DFT results

Compound; Symmetry; Functional; Result
BaYbIr₂N₂; P4̄m2; r²SCAN; net moment 0.07 μB/atom
Mg₃PdAl₃Sn₂; P6̄2m; r²SCAN; states at the Fermi level 0.18 per eV per atom